Calculated properties

According to LAK on r²SCAN geometries, an O atom (bonded to 2 In and 1 Ga; 3.11 Å from the defect) at an O vacancy holding one H (charge +1; as H on metal; the missing O was bonded to 1 In, 1 Ga and 1 Zn; nearest metals Ga at 1.7 Å, In at 2.3 Å, Zn at 2.4 Å, In at 3.3 Å and Zn at 3.3 Å) in amorphous In-Ga-Zn oxide (In:Ga:Zn = 2:1:2) (remark: such values missed their lab check; a learned potential made the glass) has a ¹⁷O C_Q of 4.57 MHz.
According to r²SCAN+rVV10, the polar Pca2₁ phase of ZrO2 with 3.12 cat.% Be and compensating vacancies on 1.56% of O sites (in-plane lattice fixed to the polar phase's (001) plane at 0% biaxial strain, most stable orientation of this phase, one Zr31BeO63 special quasirandom structure) has a mean qB(Be) of 1.76 e, a mean qB(Zr) of 2.69 e and a mean qB(O) of -1.35 e.
According to HSE06 on r²SCAN geometries, a Ga atom (bonded to 4 O; 3.95 Å from the defect) at an O vacancy holding one H (charge +1; as H on metal; the missing O was bonded to 1 Ga and 3 Zn; nearest metals Zn at 1.7 Å, Zn at 2.1 Å, Zn at 2.2 Å, Ga at 3.0 Å and Zn at 3.4 Å) in amorphous Ga-Zn-O with Ga:Zn = 1:5 (remark: such values missed their lab check; a learned potential made the glass) has a C_Q (e²qQ/h) of ⁷¹Ga of -18.7 MHz.
According to HSE06 + one-dimensional multiphonon theory, the indium–carbon complex (In_Si–C_i) in diamond cubic silicon (Fd-3m) (overall spin moment 1 μB when the defect charge is 0, 0 μB when it is -1) (remark: other routes probably dominate; such values missed their lab check badly, and real capture can be far faster) has an electron trapping cross-section at room temperature, direct multiphonon mechanism, trap charge 0 before capture of 1.9e-18 cm², an electron trapping cross-section at 150 K, direct multiphonon mechanism, trap charge 0 before capture of 2.2e-19 cm², an electron trapping cross-section at 450 K, direct multiphonon mechanism, trap charge 0 before capture of 9.7e-18 cm², a nonradiative electron capture coefficient at room temperature, direct multiphonon emission, for a center initially in charge state 0 of 3.9e-11 cm³/s and an apparent activation energy for thermally activated electron capture, from σn(T) near 300 K, capture at charge 0 of 0.10 eV.
At the r²SCAN level, a sodium substitutional on zinc (NaZn) in wurtzite zinc oxide (P63mc) (charge -1, C3v symmetry, atom: the defect's Na, with 4 O as neighbours) shows an on-site IFC along the stiffest principal axis (rest of the lattice fixed) of 7.17 eV/Å², a second-largest eigenvalue of the single-atom Hessian (all other atoms frozen) of 7.12 eV/Å² and a smallest eigenvalue of the on-site force-constant matrix with all other atoms held fixed of 6.39 eV/Å².
At the HISS level, Zn on In's site next to a vacancy of In in bixbyite In2O3 (Ia-3) (on the In site with 6 O neighbours at a mean 2.18 Å and the In site with 6 O neighbours at a mean 2.19 Å, net spin 0 μB at charge -2 and 1 μB at charge -3, in a metastable form at charge -2) (remark: one charge is never the lowest (negative U); a lower electronic state was found; the pair isn't bound at some charges; one vibration describes it poorly; from an extrapolated curve; such values missed their lab check) shows a Huang–Rhys factor for lattice relaxation after the charge-state change -2 → -3, evaluated in charge state -3 of 140.
At the HSE06 on r²SCAN geometries level, an O atom (bonded to 4 In; 3.35 Å from the defect) at an O vacancy (charge +2; the missing O was bonded to 3 In; nearest metals In at 2.5 Å, In at 2.6 Å, In at 2.6 Å, In at 3.4 Å and In at 3.4 Å) in amorphous In-Zn-O with In:Zn = 5:1 (remark: such values missed their lab check; a learned potential made the glass) shows a ¹⁷O C_Q of -2.98 MHz.
According to GGA-PBEsol, Pca2₁ HfO2 with Sc on 3.12% and P on 3.12% of the cation sites (stress-free, one SQS (Hf30ScPO64), homogeneous switching, polar layers become spacers and spacers become polar) (remark: not checked against measurements) has an energy of the switched state relative to the initial state, with the dopant sites unchanged of -3.2 meV per formula unit and a Psp (half the switching charge along c) of 49.0 μC cm⁻².
According to ωB97M-V//ωB97X-D3(BJ), the gas-phase dissociative ionization e⁻ + BMe2(OPh) → BMe(OPh) + CH3⁺ + 2 e⁻ (remark: not checked against measurements) has a thermodynamic threshold energy at 0 K of 14.27 eV.
At the r²SCAN+rVV10 level, the reaction O-H* + Cu(hfac)2 → O-Cu(hfac)* + Hhfac (first ligand exchange) on α-cristobalite SiO2(101) with single silanols (one OH per surface Si) at 4.9 per nm² (1.63 nm² surface cell) shows a zero-point correction to E_ads before reaction of 0.01 eV and a zero-point energy correction to the reaction energy from the separated reactants to the separated products of 0.01 eV.
At the harmonic transition-state theory on optB88-vdW//rev-vdW-DF2 level, the reaction Ni(CH2CHCH2)(Cp)* → Ni(Cp)* + CH2CHCH2* on Si-terminated NiSi2(111) precovered with 5.2 CH2CHCH2 per nm² (surface cell area 1.15 nm²) (remark: the same calculation in rev-vdW-DF2 missed its lab check on clean surfaces' barriers; the barrier may be too high, as the path starts above the reactants' lowest state; counts from the reactant's rearranged layer; the top may be too high, as its layer is in a higher form than the reactant's; the search may have missed a lower arrangement of the layer; the path may rise further; a lower path may have been missed; only an estimate, as no saddle converged; may be too fast, as any rise to the separated fragments isn't counted) shows a log10 of the reactive sticking probability at 300 °C, assuming no blocking by the layer of -33.1.
At the transition-state theory on HSE06-D3(BJ)//r²SCAN+rVV10 level, the reaction ZnEt2 → ZnEt* + Et* (dissociative adsorption) on bare Cu2O(111) (1.24 nm² cell) (remark: r2SCAN+rVV10 missed its lab check on barriers; the reference surface relaxed to a lower form) shows a base-10 logarithm of the forward reaction rate constant (s⁻¹) from the adsorbed complex at 100 °C of 8.8, a base-10 logarithm of the forward reaction rate constant (s⁻¹) from the adsorbed complex at 200 °C of 9.9, a base-10 logarithm of the forward reaction rate constant (s⁻¹) from the adsorbed complex at 300 °C of 10.5 and a base-10 logarithm of the forward reaction rate constant (s⁻¹) from the adsorbed complex at 400 °C of 11.0.
According to r²SCAN+rVV10, the ligand transfer F* + Si(CH3)3(NMe2) → NMe2* + SiF(CH3)3, which hands NMe2 to the added Zr atom (originally bonded to 6 F) on β-ZrF4(100) carrying one extra ZrF4 formula unit (1.54 nm² surface cell) (remark: not checked against measurements) has a pre-reaction adsorption energy, negative for a bound state of -1.45 eV, a reaction energy from the separated reactants to the separated products of -0.19 eV, a reaction energy from the separated reactants to the adsorbed products, before desorption of -1.19 eV, an energy change on desorption of the gaseous product of 1.00 eV and a reaction energy ΔE = E(separated products) − E(separated reactants), lowest-energy surface structure found of -0.36 eV.
At the harmonic transition-state theory on optB88-vdW//rev-vdW-DF2 level, the reaction CH3C(O)CHCHCHCH* + O* → CH2C(O)CHCHCHCH* + OH* on Pt(111) (remark: the same calculation in rev-vdW-DF2 missed its lab check on barriers; the barrier may be too low, as DFT didn't follow the whole path) shows a 200 °C forward rate constant per site at unit coverages, log10(k/s⁻¹) of 0.4, a 300 °C forward rate constant per site at unit coverages, log10(k/s⁻¹) of 2.3, a 400 °C forward rate constant per site at unit coverages, log10(k/s⁻¹) of 3.7 and a log10 kb (s⁻¹ per site, unit coverages) at 300 °C of 3.0.
At the LAK on r²SCAN geometries level, 1.4×10²¹ cm⁻³ Si-doped InAlP2 (P-4m2 host, In-site dopant fraction 12.5%) (ordered-alloy model without spin-orbit coupling, periodic arrangement of neutral dopant atoms, undoped bulk r2SCAN cell dimensions) (remark: the same calculation in HSE06 missed its lab check) shows a theoretical change in Eg with doping (host-like valence edge to host-like conduction edge) of -0.090 eV.
At the r²SCAN level, a free-standing (111) slab, 0.78 nm thick, of intermetallic OsAl (Pm-3m) (9 atomic layers, Al-terminated on both sides, T = 300 K, transport along [10-1]) (remark: not checked against measurements) shows a width-normalised ballistic conductance for a chemical potential shift of -0.2 eV of 8.22 G₀/nm, a width-normalised ballistic conductance for a chemical potential shift of -0.1 eV of 6.46 G₀/nm, a width-normalised ballistic conductance for a chemical potential shift of +0.1 eV of 7.77 G₀/nm and a width-normalised ballistic conductance for a chemical potential shift of +0.2 eV of 7.42 G₀/nm.
At the PBEsol ΔSCF on r²SCAN+rVV10 geometries level, an O atom (bonded to C and Si, and to Ru of the surface; one of 2 alike) of intact adsorbed Si(nPr)(OMe)3 on Ru(0001) with a quarter monolayer of atomic oxygen adsorbed at hcp hollows in a (2×2) arrangement (surface coverage 0.57 nm⁻²) (remark: its lab check passed, but had no case like this) shows an O 1s core-level binding energy relative to EF (calibrated against one experimental peak) of 532.56 eV.
According to r²SCAN, the beryllium–zirconium complex (BeAl–ZrAl) in w-aluminum nitride (q = 0) has a Bader charge of one Al atom 3.7 Å from the defect center of 2.39 e, an average Bader charge of 2 Al atoms 4.0 Å from the defect center of 2.40 e and an average Bader charge of 2 Al atoms 4.3 Å from the defect center of 2.40 e.
According to RPBE//rev-vdW-DF2, SiCl3N(CH3)2* → N(CH3)2* + SiCl3* on the Ni/Si-terminated NiSi(010) surface (b < a < c) (remark: a lower path, on which other bonds change too, may exist; only an estimate, as no saddle converged) has a transition-state energy relative to the gas-phase reactant of 1.16 eV.
According to r²SCAN, W-doped MgZnO2 (Pmc2₁), 12.5% W_Zn, 2.6×10²¹ cm⁻³ (ordered alloy, periodic neutral dopants, undoped r2SCAN lattice parameters, site sym. m, w/o SOC) (remark: not checked against measurements; the host is distorted throughout the cell; another form is close in energy, and other methods may prefer it; one dopant per cell can't show mixed charge states) has a host-band free-carrier density normalised to the dopant density of 0.00.
At the LAK on r²SCAN geometries level, an In atom (bonded to 5 O and 1 H; to 6 O without the defect; 1.97 Å from the defect) at an O vacancy holding one H (charge +1; as H on metal; the missing O was bonded to 1 In and 2 Ga; nearest metals Ga at 1.7 Å, In at 2.1 Å, Ga at 2.3 Å, Ga at 3.2 Å and Ga at 3.4 Å) in amorphous In-Ga oxide (In:Ga = 1:5) (remark: such values missed their lab check, which had only other elements; a learned potential made the glass) shows a ¹¹⁵In C_Q of 343 MHz.
At the r²SCAN level, C at a vacancy of Pt near Pt on Al's site in Pt2Al3 (P-3m1) (replacing one 2d Al atom) (remark: not checked against measurements) shows a formation energy relative to that of off-center C on Al's site, at the 2d Al site of -0.48 eV.
At the harmonic transition-state theory on rev-vdW-DF2 level, the reaction MoO2Br2* → MoOBr2* + O* on Mo(110) precovered with 10.7 CO per nm² (1.12 nm² cell) (remark: this method missed its lab check on clean surfaces' barriers; it may split as it lands; the saddle has no imaginary mode on a rigid slab; may be too fast, as any rise to the separated fragments isn't counted; further bonds break past the saddle) shows a log10 of the forward rate constant in s⁻¹ at 200 °C of 7.3, a log10 of the forward rate constant in s⁻¹ at 300 °C of 8.1 and a log10 of the forward rate constant in s⁻¹ at 400 °C of 8.7.
According to r²SCAN+rVV10, a surface W atom (bonded to 10 W, and to N of the adsorbate; 0.1 Å above the adsorbate-free surface's top heavy atom) beside intact adsorbed BuNH2 on adsorbate-free W(110) (surface coverage 0.88 nm⁻²) has a lower end of the W–W bond-length range of 2.75 Å, a maximum W–W bond length of 3.19 Å and a bond length between surface W and adsorbate N of 2.29 Å.